{"compound": "Al7Ga", "space_group": "P4/mmm, tetragonal", "method": "DFT (PBEsol)", "remark": "doubtful", "density of states within about 0.2 eV of the Fermi energy [states/eV per atom]": 0.372}
{"compound": "CrAuS2", "space_group": "P-3m1, trigonal", "method": "r2SCAN+rVV10", "remark": "doubtful", "density of states within about 0.2 eV of the Fermi energy [states/eV per atom]": 0.089, "spin polarisation of the electronic states near the Fermi level [%]": 61.81}
{"compound": "TiHfN2", "space_group": "P-6m2, hexagonal", "system": "-1% uniaxial strain along [1-100]", "method": "DFT (PBEsol)", "density of states within about 0.2 eV of the Fermi energy [states/eV per atom]": 0.272, "elastic strain energy [meV/atom]": 1.701, "uniaxial stress σ (positive in tension) [GPa]": -4.917}
{"compound": "RuSi", "space_group": "P63/mmc", "system": "started as NiAs type", "method": "DFT (PBEsol)", "density of states within about 0.2 eV of the Fermi energy [states/eV per atom]": 0.542, "relative energy E_rel (reference: P213 structure) [meV/atom]": 271.1}
{"compound": "Sc2ZnPb", "space_group": "P4/mmm", "system": "+4.5% uniaxial strain along [100], other dimensions held", "method": "DFT (PBE)", "density of states within about 0.2 eV of the Fermi energy [states/eV per atom]": 0.725, "average band velocity magnitude at E_F [10⁵ m/s]": 3.060}
{"compound": "Cu2BaAs2", "space_group": "I4/mmm, tetragonal", "method": "optB88-vdW", "density of states within about 0.2 eV of the Fermi energy [states/eV per atom]": 0.459}
{"compound": "VSc3KP4", "space_group": "P-43m, cubic", "system": "+2.4% biaxial strain in the (001) plane, other dimensions held", "method": "DFT (LDA)", "density of states within about 0.2 eV of the Fermi energy [states/eV per atom]": 1.174, "elastic strain energy [meV/atom]": 9.425, "average of the two in-plane principal stresses (tension taken as positive) [GPa]": 2.403}
{"compound": "cubic vanadium carbide", "method": "DFT (PBE)", "density of states within about 0.2 eV of the Fermi energy [states/eV per atom]": 0.572, "average band velocity magnitude at E_F [10⁵ m/s]": 4.625}
{"compound": "VTiO4", "system": "2D form", "method": "LDA (VWN)", "density of states within about 0.2 eV of the Fermi energy [states/eV per atom]": 0.578, "spin polarisation of the electronic states near the Fermi level [%]": 98.40, "maximum atom-resolved spin moment [μB]": 0.815}
{"compound": "CuGaS2", "space_group": "P4/mmm", "method": "DFT (r2SCAN)", "density of states within about 0.2 eV of the Fermi energy [states/eV per atom]": 0.367, "average band velocity magnitude at E_F [10⁵ m/s]": 6.888}
{"compound": "rock-salt aluminum arsenide", "method": "DFT (r2SCAN)", "density of states within about 0.2 eV of the Fermi energy [states/eV per atom]": 0.356, "average band velocity magnitude at E_F [10⁵ m/s]": 7.247}
{"compound": "EuGe2-type CaSi2", "space_group": "P-3m1", "method": "DFT (PBEsol)", "density of states within about 0.2 eV of the Fermi energy [states/eV per atom]": 0.199, "average band velocity magnitude at E_F [10⁵ m/s]": 6.477}
{"compound": "BaCaRu2O6", "space_group": "Imm2", "system": "on the lattice of BaSrRu2O6", "method": "AM05", "density of states within about 0.2 eV of the Fermi energy [states/eV per atom]": 0.580, "spin polarisation of the electronic states near the Fermi level [%]": -13.43, "maximum atom-resolved spin moment [μB]": 1.149}
{"compound": "InIrAs", "space_group": "F-43m, cubic", "method": "TPSS", "density of states within about 0.2 eV of the Fermi energy [states/eV per atom]": 0.502, "average band velocity magnitude at E_F [10⁵ m/s]": 6.065}
{"compound": "Cu4CaLi", "space_group": "Cmmm, orthorhombic", "system": "+1.5% biaxial strain in the (100) plane, other dimensions held", "method": "AM05", "density of states within about 0.2 eV of the Fermi energy [states/eV per atom]": 0.396, "elastic strain energy [meV/atom]": 2.796, "average of the two in-plane principal stresses (tension taken as positive) [GPa]": 1.882}
{"compound": "NbMoCN", "space_group": "C2", "method": "DFT (PBE)", "density of states within about 0.2 eV of the Fermi energy [states/eV per atom]": 0.170}